First-principles data

Within r2SCAN+U, PtNiBi2O6 (space group R3) is found to have a C11 of 229 GPa, a C12 of 145 GPa, a C13 of 82.6 GPa, a C33 of 137 GPa, a C44 of 62.1 GPa and a C14 of -4.1 GPa.